Simulation summary

[PBEsol] orthorhombic Mn1 Te1 in Cmc2₁, uniaxial strain ∥ [010]: +0.75%: net magnetic moment = 0.00 μB per atom
[LDA (VWN)] hexagonal Co1 Ge1 Ti1 in P-62m: net magnetic moment = 0.00 μB per atom
[r²SCAN] hexagonal B2 Mn1 in P6/mmm: net magnetic moment = 0.00 μB per atom [measured: saturation moment per atom = 0.0633 μB (AlB2 type)]
[PW91] hexagonal Co1 Se1 in P6₃/mmc, constrained to the TiSe lattice: net magnetic moment = 0.51 μB per atom
[r²SCAN] RuPtNi6 in Pmm2: net magnetic moment = 0.84 μB per atom
[r²SCAN] cubic Mn4 Ni3 O12 Sr1 in Im-3: net magnetic moment = 0.90 μB per atom
[PBEsol] cubic Pt1 Si1 V1 in F-43m, constrained to the VRuSi lattice: net magnetic moment = 0.32 μB per atom
[PBE] tetragonal Fe1 Ge2 Ru3 Zn2 in I4mm: net magnetic moment = 0.30 μB per atom
[PBEsol] CaMnBi2 in P4/nmm, +1.5% shear strain between [110] and [001] (remark: not the ground state): net magnetic moment = 0.94 μB per atom
[LDA] hexagonal Ag1 Co1 in P-6m2, uniaxial strain ∥ [11-20]: -3.6%: net magnetic moment = 0.80 μB per atom
[WC] Cd1 Ni1 Te4 Ti1, 2D sheet: net magnetic moment = 0.04 μB per atom
[PBE] rhombohedral Cu1 Fe1 O6 Sn2 in R3: net magnetic moment = 0.50 μB per atom
[PBE] cubic In1 Mn1 Y4 in F-43m: net magnetic moment = 0.27 μB per atom
[vdW-DF] cubic Au1 Mn1 in Pm-3m, ε = +1% along [001], all other strain components zero: net magnetic moment = 0.00 μB per atom
[TPSS] orthorhombic Ba3 O9 Ru1 Sn1 Zr1 in Amm2: net magnetic moment = 0.13 μB per atom
[PBE] rhombohedral Co1 Mo4 Ni1 in R-3m, P = 1.5 GPa (remark: doubtful): net magnetic moment = 0.00 μB per atom
[vdW-DF-C09] orthorhombic Fe2 Mn1 Ni6 Pd3 in Pmm2, (001) biaxial strain, ε = +0.8%: net magnetic moment = 1.18 μB per atom
[PBE] tetragonal Fe1 La2 Mo1 Pb2 in P-4m2: net magnetic moment = 0.32 μB per atom
[PBE] tetragonal Ga3 Ni12 V1 in P4/mmm: net magnetic moment = 0.08 μB per atom
[r²SCAN] cubic Co4 N1 in P-43m: net magnetic moment = 1.06 μB per atom
[PBEsol] cubic Co1 Mo1 W2 in Fm-3m: net magnetic moment = 0.36 μB per atom
[TPSS] tetragonal Co2 Fe1 Pd1 in P4mm: net magnetic moment = 1.65 μB per atom
[PBE] orthorhombic Fe3 Mo3 Si6 Zr1 in Cmm2, P = 20 GPa (remark: not the ground state): net magnetic moment = 0.41 μB per atom
[PBE] tetragonal Ca2 Mn2 N1 in P4/mmm, (001) biaxial strain, ε = -1%: net magnetic moment = 0.00 μB per atom
[PBEsol] cubic La2 Ni1 O6 Ti1 in Fm-3m: net magnetic moment = 0.20 μB per atom
[PBEsol] rhombohedral Gd2 P1 Se1 in R-3m: net magnetic moment = 0.00 μB per atom
[LAK] rhombohedral Bi1 Fe2 O6 Ti1 in R3: net magnetic moment = 0.00 μB per atom
[PBE+U] rhombohedral Bi1 Fe2 O6 Sc1 in R3 (remark: not the ground state): net magnetic moment = 1.00 μB per atom
[r²SCAN] tetragonal Co2 Fe4 Mn1 Ni3 in P4mm: net magnetic moment = 2.00 μB per atom
[r²SCAN] orthorhombic Fe2 Ni1 Pt3 in Pmm2, constrained to the Mn₃Fe₂Ni lattice: net magnetic moment = 1.10 μB per atom
[r²SCAN] cubic Al1 Fe2 W1 in Fm-3m (remark: not the ground state): net magnetic moment = 0.24 μB per atom
[LAK] cubic Co1 Mn1 Sn2 in Fm-3m, (111) biaxial strain, ε = -2.4% (remark: not the ground state): net magnetic moment = 0.88 μB per atom